DFT results

According to DFT (PBEsol), Sc,W-codoped polar orthorhombic Hf0.5Zr0.5O2 (Pca2₁) with 12.5% Sc and 6.25% W on the cation sites (no applied stress, one SQS realization with cell contents Hf13Zr13Sc4W2O64) (remark: not checked against measurements) has a K_VRH of 189 GPa and a Hill shear modulus, GH of 99 GPa. At the r2SCAN+rVV10 on rescaled r2SCAN geometries level, one P atom captured by the Si monovacancy in RhSi in Pnma (P adjacent to 6 Rh and 2 Si, including the cost of creating the Si vacancy, relative to gas-phase P2 and pure silicon) (remark: not checked against measurements) shows an energy of solution ΔE_sol (ZPE not included) of -0.95 eV and an energy of dissolution (r2SCAN ZPVE included) of -0.92 eV. At the HSE06 hybrid DFT level, the (B_Si–Ni_i) defect complex in diamond cubic Si in Fd-3m (charge 0, spin 1/2, about Cs symmetry, nucleus: Ni with 1 B at 2.10 Å and 7 Si at 2.44 to 2.77 Å, part of the defect and with the most spin) (remark: not checked against measurements) shows a nickel-61 quadrupolar coupling constant CQ of 79.1 MHz and an asymmetry parameter of the electric-field-gradient (EFG) tensor of 0.08. According to r2SCAN+rVV10, the Mg_Sb defect in stibnite Sb2S3 in Pnma (4c Wyckoff site, 6 S neighbors, mean distance 2.84 Å) has a closest magnesium–sulfur distance, charge state +1 of 2.47 Å and a Mg off-site displacement, q = +1 of 0.80 Å. According to HSE06 on r2SCAN geometries, a struck N lattice atom in BN (hexagonal BN structure, bonded to 3 B, 192-atom cell at 0 K, at r2SCAN+rVV10's lattice, kicked about 3° off [10-10], 57° from pointing at a bonded neighbour, on a line that passes 0.1 Å from the B atom 2.9 Å ahead, one trajectory after a recoil of 32.6 eV) (remark: not checked against measurements) has a trajectory maximum of E_pot − E_pot(perfect crystal) of 24.91 eV. At the rev-vdW-DF2 level, Cl at the coincidence interface of Ru(0001) with two sheets of graphene (area per solute 0.82 nm², commensurate at 13:16 surface cells, twist angle of 13.9°, in-plane strains of -1% and -1% in the graphene) (remark: the same calculation in r2SCAN missed its lab check; an idealized interface, with no sites tried inside the graphene) shows a solute-induced change in the work of separation per solute atom in the Rice-Wang model, solute on the Ru side after fracture (negative = embrittling) of -3.12 eV. At the r2SCAN meta-GGA level, HfO2 (polar orthorhombic Pca2₁) doped with Er on 6.25% of the cation sublattice and charge-balanced by vacancies on 1.56% of O sites ((111) film, equibiaxial strain -2%, one SQS realization, cell contents Hf30Er2O63) (remark: not checked against measurements; 4f levels left out) shows a calculated energy gap (counting any defect levels) of 3.84 eV. At the HSE06 hybrid DFT level, an O vacancy near the Al2O3/In-terminated InP(001) interface (0.1 Å into the amorphous Al2O3 from interface 1, the upper cation-terminated (001) face of InP against Al2O3) (remark: one site in one model; a metastable level; includes a wider rearrangement of the stack; a lower structure may be missing; this method missed its lab check) shows a (+2/+1) charge transition level above the VBM of InP of 0.57 eV. At the HSE06 on r2SCAN geometries level, an O atom (bonded to 3 In and 1 Zn; 3.86 Å from the defect) at an O vacancy with one H 2.3 Å away (charge -1; as H on metal; the missing O was bonded to 1 In and 3 Zn; the metals nearest to the vacant site are In at 1.9 Å, Zn at 2.0 Å, Zn at 2.2 Å, Zn at 2.2 Å and In at 3.0 Å) in amorphous In-Zn oxide (In:Zn = 1:1) (remark: such values missed their lab check; a learned potential made the glass; it may ionize in a larger cell; metals trap two of the electrons, and in HSE06 such forms are almost never as stable as charge +1) shows a ¹⁷O quadrupolar coupling constant C_Q of -3.41 MHz. At the r2SCAN meta-GGA level, the (As_Si–Cl_C) defect complex in 4H-SiC in P6_3mc (4H polytype, charge +2, on the Si site with 4 C at 1.89 to 1.90 Å and the C site with 4 Si at 1.89 Å, atom: As with 3 C at 1.91 to 1.92 Å and 2 Si at 2.47 Å, part of the defect) shows a ground-state partial charge on arsenic from Bader analysis of 0.66 e. According to harmonic transition-state theory on r2SCAN+rVV10//rev-vdW-DF2, the reaction MoH2(EtCp)2* → MoH2(cyclo[C(CH2CH2)CHCHCHCH])(EtCp)* + H* on Mo(110) precovered with 9.1 H per nm² (1.75 nm² surface supercell) (remark: the same calculation in rev-vdW-DF2 missed its lab check on clean surfaces' barriers; an adsorbate's ring lies on the surface, and has nearly left its metal; may be too fast, as any rise to the separated fragments isn't counted) has a lg(k_fwd/s⁻¹) at 200 °C of 3.2, a lg(k_fwd/s⁻¹) at 300 °C of 4.7 and a lg(k_fwd/s⁻¹) at 400 °C of 5.8. According to HSE06 hybrid DFT, the (P_N–F_i) defect complex in wurtzite GaN (spin-polarized, total moment 1 μB at charge state 0 and 0 μB at charge state -1) (remark: one charge is never the lowest (negative U); such values missed their lab check) has a Franck–Condon relaxation energy in charge state 0 after a vertical transition from charge state -1 of 0.70 eV, a Huang-Rhys parameter for charge state 0, from the relaxed geometry of charge state -1 of 18, a ħω_eff, charge state q = 0, along the 0/-1 configuration coordinate of 33 meV, a Franck–Condon relaxation energy in charge state -1 after a vertical transition from charge state 0 of 0.98 eV, a Huang-Rhys parameter for charge state -1, from the relaxed geometry of charge state 0 of 23 and a ħω_eff, charge state q = -1, along the 0/-1 configuration coordinate of 39 meV. According to HSE06 hybrid DFT, the Na_Mg defect in Zn3MgSe4 in P-43m (atomically ordered alloy, each species in equilibrium with its pure elemental phase) (remark: a lower state may be missing; not checked against measurements) has a formation energy with the Fermi level at midgap of 1.66 eV, a favoured charge state with the Fermi energy at the middle of the band gap of -1 e, an E_form at the VBM (q = +1) of 2.52 eV and an E_form at the VBM (q = -1) of 2.98 eV. According to RPBE//r2SCAN+rVV10, the etch step *NH + HCl(g) → Cl (on 2 Mo) + *NH-H (HCl splitting its H-Cl bond; once the site has reacted with 1 HCl) on bare (001) face of beta-phase Mo2N (surface unit cell of 1.44 nm²) (remark: not checked against measurements; a barrierless path may exist; a higher saddle may lie on the way; a lower path may exist; its electronic state is in doubt; r2SCAN+rVV10's magnetism here may be an artefact; the saddle covers only a later part of the step; the saddle covers only part of the step; the surface is metastable, as it has a lower form) has an activation barrier in the reverse direction of 0.40 eV. According to PBEsol ΔSCF on HSE06 geometries, a Ga atom (bonded to 4 O at 1.89 to 2.01 Å and 1 S at 2.24 Å; bonded to the added S; 0.7 Å into the amorphous InGaZnO4 from the interface) at an O vacancy with added S (charge 0; 2.6 Å into the amorphous InGaZnO4 from the interface) in a stack of amorphous InGaZnO4 capped with amorphous Al2O3 (remark: atoms' shifts narrowly missed their lab check; one small model of the interface) has a Ga 2p core-level shift with respect to the mean binding energy in the interior of a-InGaZnO4 without the defect of -0.12 eV, an initial-state component of the Ga 2p binding-energy shift, referenced to the average peak position inside the pristine a-InGaZnO4 of 0.02 eV and a core-hole screening part of the gallium 2p XPS peak shift from the mean position inside the defect-free amorphous InGaZnO4 layer of -0.14 eV. At the ωB97M-V/SMD//B3LYP-D4 level, the cleavage of the Si–N bond by aqueous H2F3⁻ in the Si(CH3)(NH2)2-NHSiH3 cluster model of SiCN (3 additional explicit H₂O, etchant at 1 mol L⁻¹, associative reaction path) (remark: this method missed its lab check) shows a ΔE_elec of the reactant complex vs. separated reactants of -84.4 kJ mol⁻¹, an electronic energy of the first transition state (Si-F bond formation) relative to the separated reactants of -66.6 kJ mol⁻¹, a relative electronic energy of the first intermediate (adduct, separated reactants = 0) of -118.9 kJ mol⁻¹, an electronic energy change from the isolated reactants to transition state 2 (2 transfers of hydrogen) of -100.4 kJ mol⁻¹, an electronic energy of the second intermediate (adduct) relative to the isolated reactants of -140.2 kJ mol⁻¹ and an electronic energy change from the separated reactants to the third transition state, in which a new Si–F bond is formed of -106.6 kJ mol⁻¹.